Simulation summary

compound	system	theory	remark	H(298 K) − ΣH(free reactants, 298 K) [kJ/mol]
reactant complex of the gas-phase protolysis Ir(MeCp)(cod) + HCOOH → Ir(HCOO)(cod) + MeCpH	singlet; MeCpH: 1-methylcyclopentadiene, cod: 1,5-cyclooctadiene	r2SCAN-D4//ωB97X-D3(BJ)	not checked against measurements	-37.9
the reactant complex of the gas-phase reaction HfCl4 + C6H5OH → Hf(OC6H5)Cl3 + HCl	singlet; second reactant: a molecular model of a phenolic hydroxyl; surface modeled: an oxidised carbon mask, or a resist	PW6B95-D3(BJ)//ωB97X-D3(BJ)	not checked against measurements	-58.6
pre-reactive complex for the silylation reaction TaF5 + SiH2Cl2 → Ta(SiHCl2)F4 + HF in the gas phase	2S+1 = 1	ωB97M-V//ωB97X-D3(BJ)	not checked against measurements	-32.2
reactant complex of the gas-phase protolysis Ir(EtCp)(cod) + CH3OH → Ir(CH3O)(cod) + EtCpH	singlet; EtCpH: 1-ethylcyclopentadiene, cod: 1,5-cyclooctadiene	r2SCAN-D4//ωB97X-D3(BJ)	not checked against measurements	-26.6
product complex of the gas-phase protolysis Ti(N(CH3)2)4 + NH3 → Ti(N(CH3)2)3(NH2) + HN(CH3)2	2S+1 = 1	r2SCAN-D4//ωB97X-D3(BJ)	not checked against measurements	-20.8
the product complex of the gas-phase reaction NH3 + SiF(OSiH3)3 → HF + Si(NH2)(OSiH3)3	singlet; second reactant: a molecular model of a fluoride; surface modeled: silica	PBE0-D3(BJ)//ωB97X-D3(BJ)	not checked against measurements	33.7
reactant complex of the gas-phase reaction NH3 + Si(OH)3(Si(OH)3) → SiH(OH)3 + Si(OH)3(NH2)	singlet; second reactant: a molecular model of an oxygen vacancy, which is an Si-Si bond; surface modeled: silica	PBE0-D3(BJ)//ωB97X-D3(BJ)	not checked against measurements	-45.1
reactant complex of the gas-phase reaction Si(CH3)3(N(CH3)2) + Si(OH)(NH2)3 → Si(CH3)3(OSi(NH2)3) + HN(CH3)2	singlet; second reactant: a molecular model of a silanol on nitride; surface modeled: silicon nitride	r2SCAN-D4//ωB97X-D3(BJ)	not checked against measurements	-39.6